First-principles data

DFT (r2SCAN) predicts that K₈Ba₇Nb₈TeS₃₂ in P1 has an incompressibility of 22 GPa. r2SCAN+rVV10 gives the (001) surface of Hg2CdZnTe4 in I-42m an ionization energy of 5.39 eV. r2SCAN+rVV10 gives Rh₅CuIn₆ in P-3m1 a calculated band gap E_g of 0.00 eV. DFT (PBEsol) predicts that HfAl₂Ge in I4/mmm has a shear modulus μ of 70 GPa and an elastic modulus (E) of 174 GPa. DFT (r2SCAN) predicts that half-Heusler ZrNiSb has a magnetic moment per atom of 0.00 μB/atom. DFT (r2SCAN) predicts that AgAl₂ in Fm-3m has a volume per atom of 18.4 Å^3/atom. r2SCAN+rVV10 gives the (001) surface of CsSi2P3 in P-4m2 an ionization energy of 3.66 eV. DFT (r2SCAN) predicts that LuAg₄Sc₃S₈ in P3m1 has an enthalpy of formation of -1.44 eV/atom.